Simulation summary

formula & space group & functional & shear modulus [GPa] & Young's modulus [GPa] \\
\hline
CaYOs4 & P6_3mc, hexagonal & DFT-PBEsol & 51 & 142 \\
LiTi4O5 & I4/m & DFT-r2SCAN & 96 & 248 \\
Li6CuB4O10 & P-1, triclinic & r²SCAN+U & 36 & 92 \\
LiAl5S8 & Pmma & DFT-r2SCAN & 44 & 112 \\